r²SCAN+D3(BJ) predicts that orthorhombic C2Cl2FNS in P212121 ((001) plane strained biaxially by +1.2%) has a calculated band gap of 4.0 eV.